{"formula": "ordered Na0.5Li0.5NbO3", "sg": "R3", "case": "Nb-site Mo (site 1 of 2), substituted fraction x = 1/8", "xc": "PBE", "lattice parameter along the a axis [Å]": 5.391, "unit-cell parameter c [Å]": 13.96, "mean dopant-site bond length (CN = 3) [Å]": 1.884, "relative variation of the volume per atom [%]": 0.549}
{"formula": "BaNCSCl(010) surface", "sg": "P21/m", "case": "9.1 Å slab", "xc": "PBE", "remark": "doubtful: it includes the strain energy of another functional's geometry", "surface formation energy [J/m^2]": 0.23}
{"formula": "CuCo4", "sg": "Immm", "xc": "LDA", "density of electronic states g(E) within roughly 0.2 eV on either side of the Fermi level [states/eV per atom]": 0.975, "spin polarisation of the electronic states near the Fermi level [%]": -67.09, "maximum site-projected spin moment [μ_B]": 1.584}
{"formula": "AuCoSi2", "sg": "Pmn21", "xc": "r2SCAN", "average volume per atom [A^3/atom]": 14.0}
{"formula": "Na3HF2", "sg": "C2/m", "case": "(001) surface, 6.3 Å film", "xc": "PBE", "VBM depth below vacuum [eV]": 4.81}
{"formula": "Pt3Mn", "case": "(111)-cut slab, ≈9-Å-thick layer", "xc": "r2SCAN", "net magnetization [μB per atom]": 1.18}
{"formula": "ordered Al0.5In1.5O3", "sg": "Cm", "xc": "SevenNet-l3i5 (machine-learned potential)", "shear sound speed (polycrystalline) [km s⁻¹]": 2.200, "Debye temperature ΘD from the average sound velocity [K]": 316.4}
{"formula": "Mg4Ag5Cd", "sg": "P4/mmm", "xc": "MS2", "density of electronic states g(E) within roughly 0.4 eV on either side of the Fermi level [states/eV per atom]": 0.272}
{"formula": "RhVHf2(110) surface", "sg": "P4/mmm", "case": "4.5 Å slab", "xc": "r2SCAN", "density of electronic states g(E) within roughly 0.2 eV on either side of the Fermi level [states/eV per atom]": 1.065}
{"formula": "Mo2Ti2C3", "sg": "R3m", "case": "neutral Mo-on-Ti antisite defect (site 2 of 2), 28-atom host supercell, chemical potentials taken from the elemental phases", "xc": "PBEsol", "defect formation energy [eV]": 0.90}
{"formula": "ordered KCl0.6Br0.4(100) surface", "sg": "Immm", "case": "9.0 Å slab", "xc": "PBE", "calculated smallest direct gap [eV]": 4.538}
{"formula": "ordered Ge2Sn0.5Si0.5N4", "sg": "R3m", "case": "neutral Si-on-Ge antisite defect (6-fold site), calculated in a cell of 28 atoms", "xc": "PBE", "mean outward relaxation of the nearest neighbours around the defect [Å]": -0.067, "maximum host-atom displacement Δr_max [Å]": 0.072}